Relaxed structures from a DFT study of the reaction H2* + O* → OH* + H* on Si-terminated Mo3Si(110) precovered with 14.8 O per nm²

They can include metastable forms and reference structures, such as a clean host or a free molecule. Learned potentials proposed many of the starting structures, and made any amorphous part.

A slab (Mo48O20Si24), relaxed in rev-vdW-DF2 with the first 32 atoms held:
92
Lattice="11.9807 0 0 -3.9936 11.2955 0 0 0 22.5" pbc="T T F"
Si 5.99 0 6
Si 9.984 1.412 6
Si 1.997 2.824 6
Si 5.99 4.236 6
Si -1.997 5.648 6
Si 1.997 7.06 6
Si 5.99 8.472 6
Si -1.997 9.884 6
Mo 0.499 0.706 6.865
Mo 3.494 0.706 6.865
Mo -0.499 3.53 6.865
Mo 8.486 3.53 6.865
Mo 4.493 6.354 6.865
Mo 7.488 6.354 6.865
Mo 0.499 9.178 6.865
Mo 3.494 9.178 6.865
Mo 7.987 0.706 7.729
Mo 5.99 2.118 7.729
Mo 3.994 3.53 7.729
Mo 1.997 4.942 7.729
Mo 0 6.354 7.729
Mo -1.997 7.766 7.729
Mo 7.987 9.178 7.729
Mo 5.99 10.589 7.729
Mo 1.498 2.118 8.594
Mo 10.483 2.118 8.594
Mo 6.489 4.942 8.594
Mo 9.485 4.942 8.594
Mo 2.496 7.766 8.594
Mo 5.491 7.766 8.594
Mo -1.498 10.589 8.594
Mo 1.498 10.589 8.594
Si 4.045 1.375 9.428
Si 7.959 2.824 9.412
Si 11.925 0.022 9.489
Si 0.067 4.229 9.454
Si 4.025 5.604 9.495
Si 7.991 7.078 9.453
Si -0.026 8.486 9.511
Si 3.959 9.943 9.469
Mo 2.565 3.54 10.325
Mo 1.51 6.321 10.33
Mo 6.488 9.231 10.323
Mo 6.492 0.749 10.42
Mo 9.427 0.665 10.353
Mo 5.499 3.495 10.378
Mo -2.565 9.139 10.364
Mo -1.466 6.385 10.479
Mo 10.065 3.452 10.949
Mo 1.966 0.662 11.032
Mo 3.997 7.791 11.012
Mo 7.911 4.977 11.06
Mo 6.045 6.447 11.176
Mo 1.98 9.12 11.171
Mo -0.045 2.084 11.339
Mo -0.067 10.554 11.354
Mo 4.246 2.045 11.989
Mo 7.843 2.314 12.015
O 9.707 5.199 12.007
Mo 0.742 4.936 12.106
Mo 3.53 4.936 12.148
Mo 4.447 10.537 12.143
Mo -0.475 7.835 12.177
Mo 8.433 7.852 12.166
Mo 7.338 10.526 12.164
Si 6.169 0.546 13.014
Si 5.975 3.888 12.978
O 7.595 4.227 13.018
O 4.55 0.275 13.118
O 0.804 3.05 13.121
O 6.59 7.234 13.132
O 1.448 8.358 13.12
O -0.838 9.626 13.142
O 11.159 1.207 13.169
Si 2.753 7.338 13.244
Si 2.006 1.937 13.335
Si 5.242 8.196 13.268
Si -2.173 10.6 13.265
Si 10.099 2.486 13.4
Si -1.32 5.355 13.468
O 2.173 5.8 13.538
O 5.798 9.758 13.521
O 6.033 2.24 13.56
O 3.32 2.897 13.599
O 8.565 9.544 13.592
O 8.681 1.755 13.746
O 4.984 4.943 13.656
O -1.809 6.927 13.705
O 3.163 10.793 13.726
O 1.868 0.605 14.332
O 10.261 3.912 14.272
O 3.991 7.773 14.293
